Calculated properties

Calculations on the (1-11) surface of triclinic YZr4O9 [P1, No. 1] with r2SCAN+rVV10 (remark: may be polar) yield a γ_surf of 1.28 J m-2.

With r2SCAN, we obtain for the (211) surface of cubic TiRe [Pm-3m, No. 221] a γ_surf of 3.10 J m-2.

With r2SCAN, we obtain for the (110) surface of orthorhombic HfTa2Nb2W12Os2 [Cmmm, No. 65] a γ_surf of 3.25 J m-2.

With r2SCAN, we obtain for the (001) surface of monoclinic Sr11P6O2 [C2, No. 5] a γ_surf of 0.60 J m-2.

With r2SCAN, we obtain for the (011) surface of monoclinic Y7ScO12 [C2/c, No. 15] a γ_surf of 1.07 J m-2.

With r2SCAN, we obtain for the (102) surface of tetragonal NaWO3 [P4/mbm, No. 127] a γ_surf of 1.41 J m-2.

Calculations on the (001) surface of triclinic KSr7V4O16TeI [P1, No. 1] with r2SCAN yield a γ_surf of 0.08 J m-2.

Calculations on the (20-1) surface of monoclinic Cu2HgIn2S5 [Cm, No. 8] with r2SCAN yield a γ_surf of 0.44 J m-2.

Calculations on the (01-12) surface of Mg6PdHf5Br36 [P321] with r2SCAN yield a γ_surf of 0.11 J m-2.

With r2SCAN+rVV10, we obtain for the (11-23) surface of Ca4BiO6 [R3] (remark: perhaps lowered by a distortion) a γ_surf of 0.78 J m-2.

With r2SCAN, we obtain for the (100) surface of tetragonal ZrPt12 [I4/mmm, No. 139] (remark: perhaps lowered by a distortion) a γ_surf of 1.24 J m-2.

With r2SCAN+rVV10, we obtain for the (11-1) surface of Li16Zn8Al16Se37S2 [P1] (remark: perhaps lowered by a distortion) a γ_surf of 0.66 J m-2.

Calculations on the (110) surface of Sc15VRu8OsPt7 [Cm] with r2SCAN yield a γ_surf of 2.02 J m-2.

With r2SCAN+rVV10, we obtain for the (001) surface of Ca2Sc2O5 [Pnma] a γ_surf of 1.43 J m-2.

With r2SCAN, we obtain for the (210) surface of orthorhombic CoNi2B [Pnma, No. 62] a γ_surf of 2.63 J m-2.

With r2SCAN+rVV10, we obtain for the (114) surface of tetragonal Al3SbP2 [I-4m2, No. 119] a γ_surf of 1.10 J m-2.

With r2SCAN, we obtain for the (110) surface of Ge2Si [I4/mmm] a γ_surf of 1.11 J m-2.

With r2SCAN, we obtain for the (530) surface of cubic Mg13Hg4Al12 [I-43m, No. 217] (remark: perhaps lowered by a distortion) a γ_surf of 0.71 J m-2.

Calculations on the (001) surface of monoclinic BaNd2Ir2H12Te [C2/m, No. 12] with r2SCAN yield a γ_surf of 0.33 J m-2.

With r2SCAN, we obtain for the (001) surface of Cu3Al [I4/mmm] a γ_surf of 1.78 J m-2.

With r2SCAN, we obtain for the (031) surface of LuHf2Pt3Sn2Bi [Imm2] (remark: may be polar) a γ_surf of 1.58 J m-2.

Calculations on the (001) surface of monoclinic Zr3InC2Bi [P2/m, No. 10] with r2SCAN yield a γ_surf of 0.34 J m-2.

Calculations on the (111) surface of Rb13K4CuC18O18N18 [C2] with r2SCAN yield a γ_surf of 0.24 J m-2.

With r2SCAN, we obtain for the (001) surface of orthorhombic MoRe2B [Cmcm, No. 63] a γ_surf of 3.65 J m-2.

With r2SCAN, we obtain for the (120) surface of orthorhombic Ti2O [Pnnm, No. 58] a γ_surf of 2.01 J m-2.

Calculations on the (10-1) surface of monoclinic TiTe3 [P21/m, No. 11] with vdW-DF-cx yield a γ_surf of 0.32 J m-2.

With r2SCAN, we obtain for the (210) surface of tetragonal Sc3WRu4 [P4/mmm, No. 123] a γ_surf of 2.52 J m-2.

Calculations on the (001) surface of Mg2Sc3Hf3N8 [C2/m] with r2SCAN yield a γ_surf of 1.42 J m-2.

Calculations on the (10-11) surface of trigonal Cs3BiV2O8 [P-3m1, No. 164] with r2SCAN yield a γ_surf of 0.36 J m-2.

With r2SCAN, we obtain for the (21-30) surface of hexagonal CaPd4Al [P6/mmm, No. 191] a γ_surf of 1.40 J m-2.

Calculations on the (10-2) surface of monoclinic YTa3N6 [P21/m, No. 11] with r2SCAN yield a γ_surf of 1.18 J m-2.

With r2SCAN, we obtain for the (110) surface of orthorhombic BeSiN2 [Pca21, No. 29] a γ_surf of 2.47 J m-2.